Calculated properties

amorphous Hf42Sc28Al22Zr8 oxynitride with 22% N; r²SCAN with HSE06's shift (remark: a learned potential made the glass); theoretical Tauc band gap 3.87 eV; n at 633 nm 2.203
amorphous 71.8HfO2-28.2Sc2O3 (mol%); r²SCAN+rVV10 (remark: a learned potential made the glass); mass density ρm 7.282 g/cm^3; Young's modulus 150 GPa; avg. CN of cations 6.23; bond length (mean) 2.110 Å; E_form -3.77 eV atom⁻¹
amorphous 55.1HfO2-23.9Al2O3-21Ta2O5 (mol%); r²SCAN+rVV10 (remark: a learned potential made the glass); mass density ρm 7.398 g/cm^3; Young's modulus 130 GPa; avg. CN of cations 5.66; bond length (mean) 1.994 Å; E_form -3.34 eV atom⁻¹
amorphous Ge27As26Se35S12; r²SCAN+rVV10 (remark: a learned potential made the glass); mass density ρm 4.256 g/cm^3; Young's modulus 23.6 GPa; ⟨CN⟩ 2.79; bond length (mean) 2.399 Å; E_form -0.112 eV atom⁻¹